Simulation summary

[PBEsol] TiTaCN (R3m), (11-20) surface, 9.2 Å film: computed energy gap = 0.00 eV
[rev-vdW-DF2] B1 NbC, N_C, 12.5% N: electronic density of states near the Fermi level (within about 0.4 eV) = 0.339 states/eV per atom
[PBE] GaAl3O6 (Cm, monoclinic), N_O (site 3 of 6), 1 in 24: total magnetic moment per cell = 1 μ_B, largest on-site spin moment = 0.459 μ_B
[PET-OMAD-S (machine-learned potential)] Ag4LaLi3 (Im-3m, cubic): arithmetic mean of the Voigt and Reuss shear moduli = 8.76 GPa, VRH-averaged elastic modulus E = 24.38 GPa, maximum phonon frequency at Γ (simulation cell) = 312.8 1/cm
[PBE+D3] beta-Si3N4 (0001), 4.4 Å film: surface energy = 3.07 J m-2 [measured: Si3N4 (phase not stated): mean surface energy 1.8 J/m² (clean powder surface)]
[PBE] CaGeSi (Cm, monoclinic), As_Si, 1 in 12: substitution energy = -0.22 eV
[PBE] Al2Mg, (0001) surface slab, about 7 Å thick ({111} on the underlying cubic axes), with Cd for the outermost Al (remark: doubtful): electronic density of states near the Fermi level (within about 0.2 eV) = 0.331 states/eV per atom
[PBE] WMoO6 (P4mm), neutral O vacancy (next to 1 Mo), 32-atom cell, from the pure elements: formation energy = 2.85 eV
[r2SCAN+rVV10] MnPtPd2Ni4 (P4mm): electronic density of states near the Fermi level (within about 0.4 eV) = 0.929 states/eV per atom, spin polarization near the Fermi level = -57.91 %, largest on-site spin moment = 3.794 μ_B
[PBEsol] Ga2AlLi2As (11-20) (P3m1, trigonal), 4.3 Å film: surface energy = 0.71 J m-2
[PBEsol] CsNbF6 (R-3), (11-20) surface, 12.0 Å film: average nearest-neighbour interatomic distance = 2.047 Å, film thickness measured between the outermost atomic centers = 10.82 Å, shortest interatomic contact = 1.890 Å
[PBE] TiTaN2 (P-3m1), (10-10) surface, 7.6 Å film: surface energy = 1.84 J m-2
[PBE+D3(BJ)] Sn2SSe3 (P3m1), neutral S-on-Sn antisite (next to 6 Se), 24-atom cell: computed width of the largest electronic gap close to E_F = 0.600 eV, computed occupied-unoccupied gap = 0.600 eV
[r2SCAN+rVV10] vacancy-ordered double perovskite K2PtBr6 (Fm-3m), (111) surface, 18.3 Å film (remark: doubtful: it includes the strain energy of another functional's geometry): surface energy = 0.15 J m-2
[rSCAN] Mg2SrN2 (11-20) (P-3m1, trigonal), 3.6 Å film (remark: doubtful: it includes the strain energy of another functional's geometry): surface energy = 1.29 J m-2
[r2SCAN+rVV10] 2H-SnS2, ultrathin sheet, 1 layer: energy of cleavage = 0.26 J m-2
[PBEsol] Pb5S4Se (11-20) (R-3m, rhombohedral), 6.3 Å film: electron work function = 4.28 eV
[PBE0@PBE] zinc-blende ZnTe: computed E_g^dir = 2.915 eV [measured: band gap 2.2 eV (approximate)]
[LDA] NiCoFe2 (1 1 0) (Pmmm, orthorhombic), 3.9 Å film: electron work function = 5.27 eV
[MACE-MPA-0 (machine-learned potential)] NiPt2CoSi4 (Pm, monoclinic), Fe_Ni, 1 in 4: substitution energy = 0.09 eV
[PBE] AlGaIn2N4 (0 1 0) (Cm, monoclinic), 5.0 Å film: surface energy = 1.51 J m-2
[PBEsol] rutile HfO2, neutral H_i, 24-atom cell: largest host-atom relaxation distance = 0.352 Å
[PBE] Al2Ga3In3N8 (Cm, monoclinic), Pb_Al (site 1 of 2), 1 in 4: unit-cell parameter a = 22.72 Å, unit-cell edge length b = 3.368 Å, unit-cell parameter c = 5.859 Å, average of the 4 shortest interatomic distances from the doping site = 2.264 Å, per-atom volume change ΔV/V_0 = 4.074 %
[PBE] Li2VO3 (Cc), (010) surface, 4.2 Å film: surface energy = 0.85 J m-2
[PBEsol] C15 Fe2Zr (Fd-3m, cubic), Co_Fe, 1 in 16: unit-cell parameter a = 6.923 Å, average of the 6 shortest interatomic distances from the doping site = 2.451 Å, per-atom volume change ΔV/V_0 = -0.252 %
[PBEsol] Pb2HfTiO6 (P4mm): unit-cell parameter a = 5.628 Å, unit-cell parameter c = 4.221 Å
[LDA+SOC] SnGe (P3m1, trigonal), Sb_Ge (site 1 of 3), 1 in 12: electronic density of states near the Fermi level (within about 0.4 eV) = 0.191 states/eV per atom
[PBEsol] Ge2Bi2S2Te3 (Cm, monoclinic): V/N = 28.4 A^3/atom
[r2SCAN+D3(BJ)-ATM] ReMoS4 (Pm, monoclinic): computed energy gap = 0.00 eV
[PBEsol] CoCr, (110) surface slab, about 9 Å thick ({100} on the underlying cubic axes), with Mn for the outermost Cr (remark: doubtful): average nearest-neighbour interatomic distance = 2.418 Å, thickness d from the bottommost to the topmost atom = 6.954 Å, distance from a substituent to the closest unsubstituted atom of the slab = 2.447 Å
[MACE-MPA-0 (machine-learned potential)] alpha-Sr2VO4 (I4/mmm), (001) surface, 6.3 Å film: surface energy = 0.61 J m-2
[SevenNet-l3i5 (machine-learned potential)] Al3CuNi (P3m1, trigonal) (remark: without LO-TO splitting): highest optical phonon frequency at Γ = 367 1/cm